| crystal | symmetry | case | functional | remark | result |
|---|---|---|---|---|---|
| solid SrF2 | Fm-3m | etch reaction SrF2(s) + iPrOH(g) → SrF(OiPr)(g) + HF(g) | RPBE//r²SCAN+rVV10 | only r2SCAN+rVV10 has a lab check's verdict | overall reaction energy, normalised to the number of atoms removed 4.02 eV |
| interfacial Cl in the Ru(0001)/β-Si3N4(0001) coincidence-lattice supercell | - | A = 1.58 nm² per solute, coincidence lattice of 25:3 surface meshes, azimuthal rotation 30°, Si3N4 strained by 2.6% and 2.6% | r2SCAN meta-GGA | this method missed its lab check; an idealized interface, with no sites tried inside the Si3N4; the fracture surfaces are metastable | change in ideal work of separation per segregant atom, Rice-Wang thermodynamic model, segregant on the Ru fracture surface (negative if embrittling) -3.04 eV |
| the reaction Rh(acac)(cod)* + H* → Rh(cod)* + Hacac* on Rh(111) precovered with 5.1 H per nm² | - | 1.57 nm² cell, Hacac: acetylacetone (enol), acac: acetylacetonate, cod: 1,5-cyclooctadiene | rev-vdW-DF2 | a lower path, on which other bonds change too, may exist | length of the breaking Rh-O bond in the transition state 2.40 Å; oxygen-hydrogen distance in the activated complex (bond being formed) 1.34 Å; modulus of the imaginary harmonic frequency of the transition structure on a rigid slab 1139 cm-1; transition-state net Bader charge of the adsorbate -0.02 e; E_ZPE(TS) − E_ZPE(IS) -0.10 eV |
| hydroxylated α-cristobalite SiO2(101) (single silanols, 4.9 OH/nm²) | - | band of the rock of CH3 bonded to Si (the 3rd highest in wavenumber of 3 such; one mode per cell) at the reacting site before the step O-SiMe3* + Al2Me6 → O-Al2Me5* + SiMe4 (earlier: SiMe3(NMe2) binds at O-H and loses NMe2 as HNMe2), computational cell 1.6 nm² in area | r²SCAN+rVV10 | such values missed their lab check in r2SCAN+rVV10 | harmonic frequency 665 cm-1; harmonic frequency of the deuterated isotopologue (D replacing H) 501 cm-1 |
| vacancy-compensated Sr-doped HfO2 in the antipolar Pbca structure, 3.12% Sr on cation sites, 1.56% V_O on O sites | - | on a (001) polar-phase template at +2% epitaxial strain, in its own energetically favored orientation, one Hf31SrO63 quasirandom configuration | r²SCAN+rVV10 | - | V/N_cation 33.78 Å3; mean biaxial stress (tension positive) 6.3 GPa |
| GaN(10-10) passivated by one NH2 on each outermost Ga and one H on each outermost N, after replacing 4.1 NH2 per nm² by Cl | - | periodic surface cell, 0.99 nm² in area | r²SCAN+rVV10 | from a provisional projection | baseline mean ICOHP per surviving Ga–N back bond, prior to modification, surface Ga that goes on to bond 1 added Cl -5.46 eV; ⟨ICOHP⟩ of intact Ga–N backbonds, after modification, surface Ga with 1 added Cl -5.71 eV |
| the first transition state in the aqueous cleavage of the Si-Si bond of Si(SiH3)2F-SiH3 (a cluster model of silicon) by F⁻ with NH4⁺ | - | 3 further explicit waters, etchant at 1 mol/L, its parts already together, associative path; at this point: Si-F forms | B3LYP-D4/C-PCM | - | silicon–silicon separation along the bond to the leaving group 2.357 Å; modulus of the imaginary frequency ω_i 57 cm-1; r(Si–F, forming) 3.274 Å; angle of the bond being formed to the leaving-group bond 79 ° |
| amorphous In-Ga-Zn oxide (In:Ga:Zn = 10:1:1) | - | O atom (neighbours In at 2.16 Å (which has 4 O), In at 2.31 Å (6 O), In at 2.33 Å (5 O), In at 2.59 Å (5 O), In at 2.62 Å (5 O); 2.99 Å from the defect) at an O vacancy (charge +1; the missing O was bonded to 3 In; nearest metals In at 2.2 Å, In at 2.3 Å, In at 2.8 Å, Zn at 3.6 Å and In at 3.7 Å) | LAK on r²SCAN geometries | not checked against measurements; a learned potential made the glass; it may ionize in a larger cell; this form is never the stable one in HSE06 | ¹⁷O a_iso -82.0 MHz; smallest-magnitude principal value of the ¹⁷O hyperfine tensor -67.0 MHz; intermediate-magnitude principal value of the ¹⁷O hyperfine tensor -67.0 MHz; principal value of A(¹⁷O) with the largest magnitude -111 MHz |
| gaseous PdF(hfac) | - | name: fluoro(hexafluoroacetylacetonato)palladium | binary-encounter-Bethe (BEB) theory on G0W0 levels//ωB97X-D3(BJ) | not checked against measurements | ⟨σ_ion v⟩ for Maxwellian electrons at kT_e = 2 eV 2.2e-16 m³/s; ⟨σ_ion v⟩ for Maxwellian electrons at kT_e = 3 eV 2.2e-15 m³/s; ⟨σ_ion v⟩ for Maxwellian electrons at kT_e = 5 eV 1.8e-14 m³/s; ⟨σ_ion v⟩ for Maxwellian electrons at kT_e = 10 eV 1.2e-13 m³/s |
| titanium interfacial diffusion at the coincidence-lattice interface of Mo(110) against Si3N4(0001) in its β phase | - | 15:2 lattice match, 19.5° rotation, strains of 3.6% and 1.5% in Si3N4 | r2SCAN meta-GGA | this method missed its lab check; an idealized interface | migration energy of the substitutional titanium–molybdenum vacancy complex along [-111] 3.30 eV; migration energy of the substitutional titanium–molybdenum vacancy complex along [1-12] 3.30 eV; diffusion barrier of the Ti interstitial or interstitialcy along [-111] 3.96 eV; diffusion barrier of the Ti interstitial or interstitialcy along [1-12] 3.70 eV |
| BaF2 surface with (111) orientation | - | ligand transfer F* + AlCl(CH3)2 → CH3* + AlFCl(CH3), which hands CH3 to a top Ba atom (originally bonded to 7 F), periodic surface cell, 1.48 nm² in area | r²SCAN+rVV10 | not checked against measurements | adsorption energy of the reactant in the initial state, negative when bound -2.17 eV; ΔE (separated reactants → separated products) 1.17 eV; ΔE from separated reactants to adsorbed products, prior to desorption -1.27 eV; E_des(product) 2.43 eV |
| vacancy-compensated Be-doped Hf0.5Zr0.5O2 in the antipolar Pbca structure, 3.12% Be on cation sites, 1.56% V_O on O sites | - | on a (111) polar-phase template at 0% epitaxial strain, in its own energetically favored orientation, one Zr16Hf15BeO63 quasirandom configuration | DFT-LDA | not checked against measurements | shortest lattice parameter of the pseudocubic cell 4.979 Å; length of the middle pseudocubic axis 5.031 Å; maximum pseudocubic lattice parameter 5.200 Å |
| p(2×2) asymmetric-dimer phase of clean Si0.5Ge0.5(100) | - | F atom (in F3S; bonded to S; F-S 1.60 Å) of reacted SF6 (split into F3S (on Ge), F (on Ge) and 2 × F (on Si)), adsorbate coverage of 0.82 per nm² | HSE06 ΔSCF on r²SCAN+rVV10 geometries | not checked against measurements; one random arrangement of the alloy; other products may be lower; less sure, as electrons probably drifted into a level that the hole pulls down | F 1s XPS chemical shift referenced to the F atom bonded to S in the free SF6 molecule -3.86 eV |
| Ga vacancy near the pseudomorphic Al0.5Ga0.5N/GaN(0001) interface | - | 1.6 Å into the GaN from interface 2 (N-face (000-1) GaN against Al0.5Ga0.5N), site bonded to 4 N | r2SCAN meta-GGA | one site in one model; the defect moves or rebonds away from this site; not converged with the cell's size; the same calculation in HSE06 missed its lab check | trap energy E_T − E_V for the +3/0 transition, with respect to the GaN valence band 0.11 eV |
| aqueous cleavage of the Si-O bond of Si(OH)3-OGe(OH)3 (a cluster model of SiGe's oxide) by HO2⁻ (keeping its O-O bond) | - | 3 added explicit waters, c(etchant) = 1 mol/L, along the associative path | ωB97M-V/SMD//B3LYP-D4 | this method missed its lab check | Gibbs free energy of the reactant complex relative to the separated reactants at 25 °C -18.4 kJ/mol; Gibbs free energy of the first transition state (Si-O bond formation) relative to the separated reactants at 25 °C 14.2 kJ/mol; Gibbs energy of the addition intermediate at 25 °C measured from the isolated reactants -0.2 kJ/mol; ΔG_TS2 relative to the free reactants (Si-O breaking, T = 25 °C) 36.4 kJ/mol; free energy of the product complex with respect to the isolated reactants at 25 °C -5.2 kJ/mol |
| molybdenum | Im-3m, cubic | (100) cleavage with Sc replacing Mo atoms at the fracture plane, Sc coverage 2.52 atoms nm⁻² or 1 per 4 primitive 1×1 cells, no net cell charge, cleavage through a 1.58 Å interlayer gap | r2SCAN meta-GGA | not checked against measurements; r2SCAN probably overstates the clean faces' magnetism | change in work of separation per Sc solute atom vs. the undoped crystal, without surface relaxation -1.59 eV; maximum traction under rigid separation 39.5 GPa; relative change in cohesive strength (peak traction) vs. the pure crystal -7.9 % |